Calculated properties

- tetragonal Mn4ThN4 (space group I4/m, No. 87): r2SCAN+rVV10 magnetic moment 0.00 μ_B/atom
- trigonal Hf4ZrTe2S8 (space group P3m1, No. 156): DFT-r2SCAN magnetic moment 0.00 μ_B/atom
- tetragonal V2Ga3 (space group P4/m, No. 83): DFT-r2SCAN magnetic moment 0.00 μ_B/atom
- monoclinic NiMo2O7 (space group C2, No. 5): r2SCAN+U magnetic moment 0.00 μ_B/atom
- BaCu2As4 (space group I4/mmm): DFT-r2SCAN magnetic moment 0.00 μ_B/atom
- tetragonal Cr2VO6 (space group P4_2/mnm, No. 136): DFT-r2SCAN magnetic moment 0.56 μ_B/atom
- rhombohedral Na2Pd3Pb4 (space group R-3m, No. 166): DFT-r2SCAN magnetic moment 0.00 μ_B/atom
- Ru2B9N9 (space group R3m): DFT-r2SCAN (remark: the magnetic order is undecided) magnetic moment 0.01 μ_B/atom
- hexagonal Zr4IrTe3 (space group P-6m2, No. 187): DFT-r2SCAN magnetic moment 0.00 μ_B/atom
- monoclinic AgPbF8 (space group P2/m, No. 10): DFT-r2SCAN magnetic moment 0.00 μ_B/atom
- alpha-Cs2MoO4 (space group Pnma): r2SCAN+U magnetic moment 0.00 μ_B/atom
- KNi2O4 (space group Pmmn): r2SCAN+rVV10 (remark: the magnetic order is undecided) magnetic moment 0.14 μ_B/atom